Calculated properties

With hybrid DFT (HSE06), we obtain for orthorhombic tantalum nickel selenide (relaxed using the r2SCAN functional, a the shortest axis and c the longest) (remark: without dispersion, so weakly bound layers or chains may lie too far apart; its Fermi surface is small, so slight doping could change this greatly) a ballistic conductance per unit area across the (001) plane of 0.0176 ×10¹⁵ S/m², a ballistic conductance per unit area across the (100) plane of 0.0734 ×10¹⁵ S/m², a ballistic conductance per unit area across the (010) plane of 0.0113 ×10¹⁵ S/m², a ballistic conductance per unit area across the (110) plane of 0.0711 ×10¹⁵ S/m², a ballistic conductance per unit area across the (101) plane of 0.0717 ×10¹⁵ S/m² and a ballistic conductance per unit area across the (011) plane of 0.0155 ×10¹⁵ S/m².